formula	symmetry	system	functional	remark	result
the gas-phase ion-pair formation e⁻ + TaOCl2 → TaCl2⁺ + O⁻ + e⁻	-	-	PBE0-D3(BJ)//ωB97X-D3(BJ)	not checked against measurements	thermochemical threshold at 0 K 14.29 eV
InGaZnO4 in a low-density amorphous state at 5.53 g/cm³	-	O atom (bonded to 1 Ga and 2 Zn; 2.88 Å from the defect) at an O vacancy (charge 0; the missing O was bonded to 1 Ga and 2 Zn; nearest metals Zn at 1.7 Å, Ga at 1.9 Å, Zn at 2.5 Å, Zn at 3.3 Å and Ga at 3.8 Å)	r²SCAN	such values missed their lab check; a learned potential made the glass; it may ionize in a larger cell	C_Q(¹⁷O) 4.59 MHz; electric-field-gradient (EFG) asymmetry η 0.55
amorphous Al2O3 with 7.2 OH per nm²	-	surface O atom (bonded to 3 Al; 2.8 Å below the surface's top heavy atom; O-Al 1.76 to 1.85 Å; one of 6 alike)	r²SCAN on r²SCAN+rVV10 geometries	one small patch, and a learned potential made the glass; the surface is metastable, as it has a lower form	O Bader charge (ground state) -1.66 e; q_Bader(O) with the core hole (hole charge included) -0.93 e; spread of the O 1s initial-state shifts across like atoms (highest minus lowest) 0.46 eV
zinc-blende BP	F-43m	Cr on B's site	HSE06	this method missed its lab check	most positive stable charge 1 e; lowest stable net charge -1 e